DFT results

Task: estimate the HSE06 result for Cl substituting for O (4-fold site) in CaBi2SnO6 (R3) (1 in 18).
Answer: theoretical widest band gap in the vicinity of the Fermi level 2.675 eV and theoretical energy gap between occupied and unoccupied states 0.000 eV

Task: estimate the LDA result for the (10-11) surface plane of dibarium nitride (No. 166) (13.4 Å thin film).
Answer: vacuum work function 2.22 eV

Q: What does r2SCAN+SOC give for the (11-20) surface plane of iridium(III) fluoride (No. 167) (7.4 Å thin film) (remark: doubtful: it includes the strain energy of another functional's geometry)?
A: The specific surface energy is 1.35 J/m^2.

Q: What does MACE-MPA-0 (machine-learned potential) give for Fe2CuAl3 (P4/mmm)?
A: The arithmetic mean of the Voigt and Reuss shear moduli is 80.16 GPa, the E_Hill is 203.5 GPa, the elastic stiffness coefficient c11 is 202.9 GPa, the elastic stiffness coefficient c12 is 119.0 GPa, the elastic stiffness coefficient c13 is 117.6 GPa and the elastic stiffness coefficient c33 is 207.7 GPa.

Task: estimate the r2SCAN result for neutral tellurium on the copper site in LaCu₂BiO₂Te₂ (No. 99) (32-site supercell).
Answer: mean outward NN displacement Δr around the defect 0.218 Å and max. displacement of host atoms 1.057 Å

Task: estimate the HSE06 result for cadmium at the antimony position in AuSbS₂ (No. 2) (sublattice concentration 1/8) (remark: doubtful: it includes the strain energy of another functional's geometry).
Answer: substitution energy E_sub 0.81 eV

Task: estimate the r2SCAN result for the (10-10) surface plane of Sc₃RhPd₂Ga₃ (No. 189) (19.0 Å thin film).
Answer: vacuum work function 3.88 eV

Q: What does r2SCAN give for the (100) surface plane of LaGa₃ (No. 12) (10.9 Å thin film)?
A: The specific surface energy is 0.92 J/m^2.

Task: estimate the LDA result for Ge₅Si₃C₂ (No. 44).
Answer: formation energy per atom 0.39 eV atom⁻¹

Task: estimate the HISS result for the (11-20) surface plane of LISe (No. 166) (11.7 Å thin film).
Answer: valence band maximum below the vacuum level 6.29 eV

Q: What does HSE06 give for Co₄NiPtAl₆ (No. 12) (remark: doubtful)?
A: The enthalpy of mixing ΔH_mix from the Cmmm end members Co₂PtAl₃ and Co₂NiAl₃ is -67.26 meV atom⁻¹.

Q: What does HSE06 give for AgAlSTe (No. 9)?
A: The crystal density is 4.759 g/cc, the avg. NN distance rNN is 2.437 Å, the unit-cell parameter a is 8.568 Å, the b-axis lattice constant is 8.590 Å, the unit cell dimension c is 6.872 Å and the lattice parameter β (conventional cell) is 125.6 degrees.

Task: estimate the PET-OMat-S (machine-learned potential) result for the (101) surface plane of Sc₅Co₄Ga (No. 123) (9.2 Å thin film).
Answer: specific surface energy 1.76 J/m^2

Q: What does PBEsol give for a neutral vacant gallium site (8-fold site) in SrAu₆Ga₄ (No. 187) (33-atom host supercell, chemical potentials taken from the elemental phases)?
A: The defect formation enthalpy ΔHf is 1.22 eV.

Q: What does PBEsol give for N substituting for O (4-fold site) in Zr3TiO8 (P-43m) (3.12% N)?
A: The total spin magnetic moment of the cell is 1 Bohr magnetons and the maximum site-projected spin moment is 0.395 Bohr magnetons.

Q: What does r2SCAN give for Ta₂Ge (No. 140)?
A: The unit-cell parameter a is 6.191 Å and the unit cell dimension c is 5.239 Å.

Task: estimate the WC result for FeIr₃ (No. 221).
Answer: average DOS within approximately ±0.4 eV of the Fermi level 1.269 states/eV per atom, spin polarization near the Fermi level 19.51 % and maximum site-projected spin moment 2.584 Bohr magnetons

Task: estimate the GAM result for tin at the indium position (site 8 of 8) in In₈PAs₃Sb₄ (No. 25) (sublattice concentration 1/16) (remark: doubtful: it includes the strain energy of another functional's geometry).
Answer: substitution energy E_sub 0.31 eV

Task: estimate the PBEsol result for the (10-11) surface plane of Sc₂Hf₂Co₃ (No. 166) (11.2 Å thin film).
Answer: specific surface energy 1.86 J/m^2

Q: What does r2SCAN give for a neutral tellurium self-interstitial in GeBiSbTe₄ (No. 3) (28-site supercell)?
A: The max. displacement of host atoms is 0.371 Å.

Task: estimate the PBEsol result for neutral mercury on the palladium site (11-fold site) in Pd₅HgAs (No. 123) (28-atom host supercell, chemical potentials taken from the elemental phases).
Answer: defect formation enthalpy ΔHf 0.69 eV

Q: What does r2SCAN+SOC give for Ca₂AuGa (No. 38)?
A: The mean atomic volume is 25.6 Å³/atom.

Q: What does PBEsol give for USiO4 (I41/a)?
A: The total magnetic moment per atom is 0.33 Bohr magnetons per atom.

Task: estimate the PBEsol result for BaRhZn2 (R3m).
Answer: B0 57 GPa